According to the DFT code (rVV10), chabazite-type SiO2 with 0 sulfur bridges has a volumetric elastic modulus of 55.1 GPa, a zero-frequency dielectric constant of 2.91 and a BE of H2O of 29.7 kJ/mol.